First-principles data

## octafluorocyclobutane adsorbed on dried amorphous SiO2, with strained, exposed Si and 1.4 free OH per nm², coverage 0.69 per nm², intact
r2SCAN+rVV10 results
remark: one small patch, and a learned potential made the glass; the surface is metastable, as it has a lower form
shortest nonbonded F···Si distance between adsorbate F and surface Si: 2.88 Å
largest change in C-F bond length on adsorption: 0.011 Å